DFT results

HfZrN2(11-20) (P-6m2, no. 187), d_slab = 7.9 Å by GGA-PBEsol => workfunction 3.87 eV
Mg2Cd2Se3Te (Pmm2), neutral Cd-on-Te antisite, 32-atom cell, from the pure elements by revPBE+D3(BJ) (remark: doubtful: it includes the strain energy of another functional's geometry) => energy of formation 2.93 eV